First-principles data

Substitutional Na on the Ga site in luzonite Ga0.75Al0.25As (space group P-43m) (ordered alloy) was studied in DD-RSH-CAM, where its distance between Na and its nearest neighbor As in the 0 charge state equals 2.70 angstrom, its Na off-site displacement, q = 0 equals 0.42 angstrom, its distance between Na and its nearest neighbor As in the -1 charge state equals 2.64 angstrom, its Na off-site displacement, q = -1 equals 0.39 angstrom, its distance between Na and its nearest neighbor As in the -2 charge state equals 2.61 angstrom and its Na off-site displacement, q = -2 equals 0.04 angstrom.
Within r2SCAN+rVV10, Ge(100)-(2×1), with one OH and one H on each dimer, and every OH on the same side of the row, after replacing 1.6 OH per nm² by F (1.28 nm² cell) (remark: this method missed its lab check on level shifts) is found to have an E_VBM − E_vac for the upper half of the slab of -5.56 eV and a conduction band minimum of the slab's upper half relative to vacuum of -4.18 eV.